InSeS₂ (No. 1)
functional: rSCAN
remark: doubtful: it includes the strain energy of another functional's geometry
enthalpy of mixing ΔH_mix from the P1 end members InSe₃ and InS₃: -0.924 meV atom⁻¹